[RPBE] sulfur as an impurity at the Σ = 11 (113) symmetrical tilt boundary about [1-10] in b.c.c. molybdenum, number of solute atoms per unit GB area = 1.01 nm⁻² (remark: the same calculation in r2SCAN missed its lab check): energy change on moving the solute from its most stable bulk Mo site to the most stable segregation site (negative if bound) = -2.45 eV